DFT results

| formula | case | theory | remark | number of broken back bonds per cell |
|---|---|---|---|---|
| Cl adsorbed on clean InP(110), coverage 1.4 nm⁻² | 1.47 nm^2 surface supercell | r²SCAN+rVV10 | - | 0.0 |
| initially bare Al(111), after adsorbing 10.9 Br per nm² | 0.83 nm² cell | r²SCAN+rVV10 | a rebuilt layer, which a real surface needn't reach | 17 |
| initially bare GaN(10-10), after adsorbing 18.3 F per nm² | 0.99 nm² cell | r²SCAN+rVV10 | a rebuilt layer, which a real surface needn't reach | 21 |
| OH-terminated α-quartz SiO2(0001) (9.7 geminal OH per nm²) after uptake of 1.4 HCl per nm² | 1.44 nm^2 surface supercell | r²SCAN+rVV10 | - | 0.0 |
| rearranged OH-terminated amorphous InGaZnO4 after adsorption of 1.7 HF/nm² | 1.16 nm^2 surface supercell | r²SCAN+rVV10 | a rebuilt layer, which a real surface needn't reach; one patch of a glass that a learned potential made | 1 |
| fluorinated wurtzite ZnO(0001), with 5.6 bridging F per nm², after adsorbing 0.9 HF per nm² | 1.08 nm² cell | r²SCAN+rVV10 | a rebuilt layer, which a real surface needn't reach; the polar slab has an unscreened field | 4 |
| Ir(111) surface carrying 11.8 adsorbed iodine atoms per nm², with no termination before adsorption | 0.76 nm^2 surface supercell | r²SCAN+rVV10 | a rebuilt layer, which a real surface needn't reach | 9 |
| TiO2 (anatase) (101) surface, clean before treatment, with O loss of 1.7 atoms/nm² compensated by 2 Cl per lost O | 1.16 nm^2 surface supercell | r²SCAN+rVV10 | - | 0.0 |
| initially bare Cu(110), after adsorbing 16.7 Br per nm² | 0.72 nm² cell | r²SCAN+rVV10 | a rebuilt layer, which a real surface needn't reach | 26 |
| fluorinated monoclinic HfO2(001), with 7.6 bridging F per nm², after replacing 5.7 O per nm² by 2 F each | 1.05 nm² cell | r²SCAN+rVV10 | the starting surface has a lower form | 0.0 |
| β-Si3N4(0001) with 6.0 NH2 and 6.0 NH per nm², after replacing 0.7 NH2 per nm² by Cl | 1.50 nm² cell | r²SCAN+rVV10 | - | 0.0 |
| initially bare Si(100), with buckled dimers (p(2×2)), after adsorbing 0.8 HF per nm² | 1.18 nm² cell | r²SCAN+rVV10 | - | 0.0 |
| Br adsorbed on clean TiN(100), coverage 16.8 nm⁻² | 0.71 nm^2 surface supercell | r²SCAN+rVV10 | a rebuilt layer, which a real surface needn't reach; the slab may be too thin | 29 |
| formerly bare AlN(10-10) after exchanging 4.3 N per nm² for Br at 3 Br per N | 0.93 nm^2 surface supercell | r²SCAN+rVV10 | a rebuilt layer, which a real surface needn't reach | 1 |
| Mo(100) surface carrying 1.3 adsorbed nitrogen atoms per nm², with no termination before adsorption | 0.79 nm^2 surface supercell | r²SCAN+rVV10 | r2SCAN+rVV10's magnetism here may be an artefact | 0.0 |
| initially bare RuAl(110), after adsorbing 16.0 Br per nm² | 1.00 nm² cell | r²SCAN+rVV10 | a rebuilt layer, which a real surface needn't reach; r2SCAN+rVV10's magnetism here may be an artefact | 12 |